AuPd<sub>2</sub>Zn [P4/mmm]
functional: r2SCAN
remark: doubtful: two programs disagree under PBEsol
near-Fermi-level density of states (DOS, window half-width ≈ 0.2 eV): 0.365 states/eV per atom
ρ<sub>0λ</sub> averaged over transport directions: 12.52 10⁻¹⁶ Ω m²
in-plane ρλ product: 14.50 10⁻¹⁶ Ω m²